Computed values

| compound | system | functional | mean distance to the nearest neighbour [Å] | distance between the film's outermost nuclei [Å] | shortest distance between two atoms [Å] |
|---|---|---|---|---|---|
| zincblende ZnS | (110) surface plane, 3.9 Å slab | GGA-PBE | 2.266 | 2.211 | 2.266 |